* an adatom of C on free-standing monolayer InSe: rev-vdW-DF2 (remark: the same atoms are lower as another defect; such values missed their lab check) E(1+/2+) - E_VBM -0.94 eV, E_CBM - E(1+/2+) 2.41 eV, defect level ε(+2/+1) with respect to the vacuum level -7.10 eV, E(0/1+) - E_VBM 0.30 eV, E_CBM - E(0/1+) 1.16 eV, defect level ε(+1/0) with respect to the vacuum level -5.85 eV
* scandium trialuminide (Al3Sc) (No. 221), interstitial hydrogen atom, additional low-lying site, H in 6-fold Al coordination, offset by 2.04 Å from the nearest unrelaxed Al position: DFT-r2SCAN (remark: not checked against measurements) energy relative to the most stable r2SCAN site (H with 2 Al and 2 Sc neighbors) excluding zero-point energy 0.31 eV
* Si–Si bond cleavage in the silicon cluster model Si(SiH3)F2-SiH3 by HF and acetic acid in aqueous solution, extra explicit H2O: 3, etchant: 1 mol/L, preassociated, mechanism: associative: LC-ωPBE-D3(BJ)/SMD//B3LYP-D4 (remark: this method missed its lab check; no saddle was found, so a constrained structure stands in for it) ΔG(TS2, Si–Si cleavage) vs. separated reactants at 25 °C 90.2 kJ/mol
* amorphous Si3N4 with 4.3 NH2 and 4.3 NH per nm², (ethylcyclopentadienyl)(pyrrolyl)ruthenium adsorbed on a full inhibitor layer of acetylacetone (enol) (bound by Hacac + NH2* → C5H7O2* + NH3; 3.4 per nm²), 1.16 nm² cell: transition-state theory on ωB97M-V//r2SCAN+rVV10 (remark: not checked against measurements; one patch of a glass that a learned potential made; the slab has a lower form; with estimated vibrations) k_B T² d ln k_des/dT for molecular desorption at 250 °C 0.72 eV, common logarithm of k_des in s⁻¹ for the molecularly adsorbed species leaving intact at 150 °C 9.4, common logarithm of k_des in s⁻¹ for the molecularly adsorbed species leaving intact at 250 °C 11.0, common logarithm of k_des in s⁻¹ for the molecularly adsorbed species leaving intact at 350 °C 12.1
* gas-phase reaction AlH2(NHtBu) → AlH2 + NHtBu: PBE0-D3(BJ) r(Al-N), leaving ligand, reactant geometry 1.770 Å, Σ(Wiberg-Mayer bond orders) to the leaving ligand 1.03, relaxed force constant of the breaking bond 385 N/m, QTAIM charge of the leaving ligand in the reactant -0.79 e, electronic dissociation energy to frozen fragments 426 kJ/mol
* Rh(CH2CHCH2)3 + CH3OH → Rh(CH2CHCH2)2(CH3O) + CH3CHCH2 (gas-phase protonolysis): transition-state theory with Eckart tunneling on r2SCAN-D4//ωB97X-D3(BJ) (remark: the same calculation in ωB97M-V missed its lab check on rates) log10 of the bimolecular rate constant in cm³/(molecule·s) at 100 °C (high-pressure limit) -19.5, log10 of the bimolecular rate constant in cm³/(molecule·s) at 200 °C (high-pressure limit) -18.5, log10 of the bimolecular rate constant in cm³/(molecule·s) at 300 °C (high-pressure limit) -17.9, log10 of the bimolecular rate constant in cm³/(molecule·s) at 400 °C (high-pressure limit) -17.4
* amorphous In-Ga mixed oxide with a molar In-to-Ga ratio of 3:1, O atom (bonded to 4 In; 3.49 Å from the defect) at interstitial H (charge -1; as H on metal; nearest metals In at 1.9 Å, In at 2.0 Å, Ga at 2.8 Å, Ga at 3.2 Å and In at 3.4 Å): HSE06 on r2SCAN geometries (remark: such values missed their lab check; a learned potential made the glass; usually not the lowest form at this charge) ¹⁷O quadrupolar coupling constant C_Q 1.97 MHz
* amorphous In-Ga-Zn-O (In:Ga:Zn = 2:3:1), In atom (neighbours O at 2.09, 2.14, 2.14, 2.24, 2.30 and 2.41 Å; nearest metal Ga at 3.12 Å), quenched sample no. 2, free of defects: DFT-r2SCAN (remark: not checked against measurements; a learned potential made the glass) In 1s BE shift (initial state only) vs. mean In BE of the defect-free film -0.04 eV
* bare (111) face of copper, reaction Hf(MeCp)2Me(OMe) → Hf(MeCp)2(OMe)* + Me* (Hf(MeCp)2Me(OMe) = methoxo(methyl)bis(methylcyclopentadienyl)hafnium) at a full inhibitor layer of butylphosphonic acid (bound by BuPO3H2 → PC4H10O3* + ½ H2; 5.4 per nm²), 1.48 nm² supercell, gas pressure 10 Pa: transition-state theory on r2SCAN+rVV10 (remark: not checked against measurements; a product has no bond to the surface, and might desorb; a surface atom is drawn up, over an unknown barrier; from a constrained structure, not a true saddle; the inhibitors move aside, over an unknown barrier; the product can fall back, so it assumes a further step that takes 1 s; the top may be a constrained point on the way into the layer; with estimated vibrations) log₁₀ of the net reaction rate per surface site (s⁻¹) at 150 °C, side reactions ignored -43.7, log₁₀ of the net reaction rate per surface site (s⁻¹) at 250 °C, side reactions ignored -38.3, log₁₀ of the net reaction rate per surface site (s⁻¹) at 350 °C, side reactions ignored -34.6
* an isolated pair of neutral Fe and Sb atoms, lowest electronic state found, head-on collision, by centre-of-mass energy: scalar-relativistic ωB97M-V (remark: not checked against measurements) minimum internuclear distance at a collision energy of 1 eV 1.955 Å, minimum internuclear distance at a collision energy of 3 eV 1.833 Å, minimum internuclear distance at a collision energy of 10 eV 1.624 Å, minimum internuclear distance at a collision energy of 30 eV 1.389 Å, minimum internuclear distance at a collision energy of 100 eV 1.109 Å, minimum internuclear distance at a collision energy of 300 eV 0.859 Å
* bare Cu2O(111), ordered monolayer of the thiol C6H5F9S (R-SH → RS* + H*, R = 1H,1H,2H,2H-perfluorohexyl, H* on a surface anion), 3.23 molecules per nm², 1 per cell: rev-vdW-DF2 (remark: a non-stoichiometric surface may be more stable; includes a rearrangement of the surface) number of gauche defects in the chains 0 per cell, average number of bonds formed with the substrate 2 per molecule, mean bonding distance between sulfur in the molecule and copper in the surface 2.19 Å
* [Sn(C6H6O7)(OH)2(H2O)2] (solvent: water), distorted octahedral, singlet, ligand bound by 1 alcohol O and 1 carboxyl O, protonated at carboxyl O ×2; ligand, in any protonation state: citrate: ωB97M-V/SMD//B3LYP-D4 with no outer waters Wiberg bond order from Sn to the ligand's alcohol O 0.50, Sn–ligand Wiberg bond order (carboxyl O donor) 0.42, lowest Sn–OH WBI 0.63, WBI_max(Sn–OH) 0.66, lowest Sn–OH2 Wiberg bond index 0.31, max. WBI(Sn–OH2) 0.32
* amorphous In-Ga-Zn-O (In:Ga:Zn = 1:2:1), O atom (bonded to 1 In, 1 Ga and 1 Zn; 3.01 Å from the defect) at an O vacancy (charge 0; the missing O was bonded to 2 Ga and 1 Zn; nearest metals Ga at 1.5 Å, Ga at 1.6 Å, Zn at 2.1 Å, Zn at 3.4 Å and Ga at 3.5 Å): HSE06 on r2SCAN geometries (remark: such values missed their lab check; a learned potential made the glass) ¹⁷O quadrupolar coupling constant C_Q -4.19 MHz
* the reaction CH3C(CH3)N* → CH3C(CH2)N* + H* on Al-terminated Al3Ta(110): harmonic transition-state theory on RPBE//rev-vdW-DF2 log10 of the forward rate coefficient in s⁻¹ at 200 °C -2.1, log10 of the forward rate coefficient in s⁻¹ at 300 °C 0.3, log10 of the forward rate coefficient in s⁻¹ at 400 °C 2.0, log10 of the site-normalized backward rate constant in s⁻¹ at unit coverages, 300 °C 9.5
* single F atom inserted into amorphous Ti42Si8N50, in one cell, at the highest saddle of the easiest endless path, with nearby atoms Ti 2.01, Ti 2.03, Ti 2.07, N 2.30, Ti 2.49 Å away: DFT-r2SCAN (remark: a learned potential made the glass) imaginary vibrational frequency of F in the fixed host (lowest of three modes) 28 cm⁻¹, frozen-host F vibrational frequency ν_2 (second of three in ascending order) 411 cm^-1, F vibrational frequency (frozen host, highest of three modes) 544 cm^-1
* BCl3 on a Ge(100)-(2×1) slab whose dimer atoms each carry one Cl, molecularly adsorbed at 0.78 per nm²: RPBE-D3//r2SCAN+rVV10 (remark: not checked against measurements) binding energy to the surface (negative if bound) -0.21 eV